DFT results

| formula | space group | case | functional | remark | result |
|---|---|---|---|---|---|
| TiTa2B2 | P4/mbm | (100) surface | DFT-r2SCAN | - | workfunction 4.0 eV |
| Cs2Cd2Te2S | C2/m, No. 12 | - | DD-r2SCANH with spin-orbit coupling | - | difference between the lowest direct and fundamental band gaps (E_dir − Eg) in DD-r2SCANH 0.00 eV |
| Sc5As4Te | Immm, No. 71 | O interstitial | DFT-r2SCAN | - | binding energy of a single interstitial O atom 2.26 eV; lattice volume expansion due to a single oxygen interstitial 12.9 Å³; change in the cell's net magnetic moment due to a single oxygen interstitial 0.00 Bohr magnetons |
| CsFeSiO4 | Pna21 | (100) surface | r2SCAN+U | - | ionisation energy 5.2 eV |
| ordered Hg0.5Zn0.5SnSb2 | I-4, No. 82 | - | r2SCAN+rVV10 | - | proportion of the equilibrium crystal habit covered by {001} faces 1.3 % |
| SrNbO3 | Pnma | (121) surface | r2SCAN+rVV10 | - | workfunction 2.7 eV |
| LiGa3As2Te2 | P-4m2, No. 115 | - | DFT-r2SCAN | - | net magnetic moment μ 0.0 Bohr magnetons per atom |
| ScGa15As12P4 | R3m, No. 160 | - | r2SCANh | - | computed band gap in the presence of spin-orbit coupling 1.83 eV; crystallographic density Dx 4.91 g/cm3; energy above the convex hull of competing phases 59 meV atom⁻¹ |
| La17Sc6MoO36 | P1 | (1-10) surface | DFT-r2SCAN | may be polar | surface formation energy 1.0 J/m² |
| lithium iron arsenide | P4/nmm, No. 129 | - | DFT-r2SCAN | - | maximum magnetic moment on an individual atom 2.82 Bohr magnetons; net magnetization 0.00 T; unsigned degree of spin polarisation at EF 0.00 %; energetic preference for ferromagnetism over the lowest-lying alternative ordering -121 meV per magnetic atom |
| uranium trialuminide | Pm-3m, No. 221 | - | DFT-r2SCAN | - | minimum swap energy ΔE_swap over pairs of unlike atoms 3.62 eV |
| potassium tetraselenoantimonate | I-43m, No. 217 | - | r2SCAN+rVV10 | - | net magnetic moment μ 0.0 Bohr magnetons per atom |
| K2ZnGeO4 | Pca21 | - | an optimally tuned hybrid (PBE-based) | - | SR exact-exchange weight from optimal tuning 29.8 %; position variance ⟨r²⟩ − ⟨r⟩² of the tuning Wannier function 1.00 Å² |
| Pr2NiGe3 | P6/mmm, No. 191 | - | DFT-r2SCAN | - | mean atomic volume 21 Å3/atom |
| MgTiN2 | R-3m | - | an optimally tuned hybrid | - | computed energy gap 1.1 eV |
| ZnPt3O6 | Cmmm | neutral O vacancy | DFT-r2SCAN | - | change in total cell magnetization due to one vacancy 0.00 Bohr magnetons |
| BaNi10P6 | Pnma, No. 62 | - | DFT-r2SCAN | - | computed energy gap 0.0 eV |
| Ta2ReTc(111) | Fm-3m, No. 225 | - | DFT-r2SCAN | - | surface formation energy 3.6 J/m² |
| Rb4MgBr6 | R-3c | - | r2SCAN+rVV10 | - | bulk elastic modulus 17 GPa |
| Mn5Fe(10-11) | P-3m1, No. 164 | - | DFT-r2SCAN | - | surface formation energy 1.9 J/m² |
| GeSb3S6(100) | Cmc2_1, No. 36 | - | r2SCAN+rVV10 | - | surface formation energy 0.4 J/m² |
| NaGdCoWO6 | P21 | - | DFT-HSE06 | - | computed direct band gap 3.62 eV |
| Lu2O2(O2) | C2/m | interstitial Li | r2SCAN, against HSE06's band edges | - | depth of the donor charge transition level from the CBM 3.77 eV; EA − EV 2.61 eV; deepest defect level measured from the nearest band edge 2.66 eV |
| MgCdSi2As4 | I-4 | interstitial N | the study of a defect in DD-RSH-CAM (with r2SCAN's lattice and size correction) | - | depth of the defect donor level below the conduction band edge (DD-RSH-CAM functional) 1.64 eV; defect acceptor level above the VBM (DD-RSH-CAM) 0.88 eV; distance of the deepest charge transition level from the closer band edge, calculated with DD-RSH-CAM 0.88 eV |
| calcium thioaluminate | Fddd, No. 70 | - | DFT-r2SCAN | - | bulk elastic modulus 48 GPa |
| PbZn31O16Se16(210) | C2, No. 5 | - | DFT-r2SCAN | - | surface formation energy 0.5 J/m² |
| yttrium sulfate | R-3c, No. 167 | - | DFT-r2SCAN | - | net magnetic moment μ 0.0 Bohr magnetons per atom |
| CrVO4-type indium phosphate(010) | - | - | r2SCAN+rVV10 | - | semilocal IP 9.05 eV; χ (semilocal DFT) 5.71 eV |
| BiMoO4 | P2/c | - | DFT-HSE06 | - | computed energy gap 1.5 eV |
| AgTi2(PO4)3 | R-3c | - | derived from HSE06, and from the study of self-trapping (r2SCAN, with the carrier's self-interaction removed), with any spin-orbit correction | - | computed band gap (including any spin-orbit correction) minus the self-trapped hole level depth 1.81 eV |
| yttrium oxytelluride | I4/mmm, No. 139 | - | DFT-HSE06 | - | computed direct band gap 3.03 eV |
| Ge2As2Se5 | P-3m1, No. 164 | start: r²SCAN | G0W0 from r2SCAN | - | min. Eg^dir (G0W0, r2SCAN start) 0.76 eV; energy of the minimum direct gap above Eg in r²SCAN-based G₀W₀ 0.00 eV |